Calculated properties

r²SCAN ΔSCF predicts that an O atom (neighbours Ga at 1.82 Å (which has 4 O), Ga at 1.86 Å (4 O), Zn at 2.05 Å (4 O); 2.8 Å from the defect) at an O vacancy with one H 3.3 Å away (charge -1; as H on metal; the missing O was bonded to 2 Ga and 1 Zn; the metals nearest to the vacant site are In at 1.5 Å, Ga at 1.8 Å, Zn at 2.1 Å, In at 3.2 Å and Ga at 3.3 Å) in amorphous 1:2:1 indium-gallium-zinc oxide (remark: not checked against measurements; a learned potential made the glass; metals trap two of the electrons, and in HSE06 such forms are almost never as stable as charge +1; without the cell's charged background, about 0.2 eV higher per unit of positive charge) has an oxygen 1s core-level binding energy minus its mean value in the film without defects of -0.24 eV.
r²SCAN ΔSCF predicts that an O atom (neighbours In at 2.07 Å (which has 5 O), In at 2.09 Å (5 O), In at 2.12 Å (5 O)) in amorphous indium-zinc oxide (5:1 In:Zn) (quenched, defect-free, sample ID 7) (remark: not checked against measurements; a learned potential made the glass) has an oxygen 1s core-level binding energy minus its mean value in the film without defects of 0.14 eV.
r²SCAN ΔSCF predicts that an O atom (bonded to 1 Si at 1.61 Å and 1 Ti at 1.89 Å with an angle of 99°; bonded to the added Ti; 3.3 Å into the amorphous SiO2 from the electrode's outer plane) at Ti on Si's site (2.5 Å into the amorphous SiO2 from the electrode's outer plane) in a stack of amorphous SiO2 layer between (110)-oriented molybdenum electrodes with an additional 1.8 oxygen atoms per square nanometre (remark: atoms' shifts narrowly missed their lab check; one small model of the interface; the stack has a lower, rebuilt form; includes a wider rearrangement of the stack; a final state screened by an electron from the metal, up to 1 eV under the poorly screened one; the shift's zero is unsure by a few tenths of an eV) has an E_B(O 1s) − ⟨E_B⟩(O 1s in defect-free amorphous SiO2, 3–5.5 Å from the metal) of -1.91 eV.
HSE06 ΔSCF on r²SCAN geometries predicts that an oxygen-site vacancy neighboring a substitutional scandium impurity at the hafnium site in ordered Hf0.5Zr0.5O2 [Pc, monoclinic] (polar orthorhombic phase, Hf and Zr in alternate (001) planes, charge +1, on the O site with 2 Hf at 2.04 to 2.13 Å and 1 Zr at 2.17 Å, atom: O with 1 Hf at 2.05 Å, 1 Sc at 2.13 Å and 1 Zr at 2.18 Å, 2.1 Å from the defect) (remark: such values missed their lab check) has an O 1s binding energy shift with respect to the corresponding site in the pristine bulk of 0.13 eV and an O 1s core-level binding energy shift relative to the average over O sites in the perfect crystal of -0.11 eV.